First-principles data

crystal & case & theory & remark & result \\
\hline
B on Ta's site in amorphous Ru50Ta50 & mean over sites & r2SCAN & not checked against measurements; a learned potential made the glass; only 1 site gave a value; sites were chosen for an easy hop of the host's atom & jump barrier into an adjacent tantalum vacancy 0.93 eV \\
hydroxylated (-111) surface of monoclinic ZrO2, with 4.5 bridging OH groups per nm² & reaction O-[C3H9Si]* + Hf(NMe2)4 → O-Hf(NMe2)3* + [C3H9Si]NMe2 (Hf(NMe2)4 = tetrakis(dimethylamido)hafnium) at a full inhibitor layer of (dimethylamino)trimethylsilane (bound by SiMe3(NMe2) + H* → SiC3H9* + C2H7N; 3.0 per nm²), less one molecule per cell,, 1.33 nm² surface unit cell & r²SCAN+rVV10 & not checked against measurements; the separated products may be too high & net reaction energy with reactants and products at infinite separation -0.53 eV \\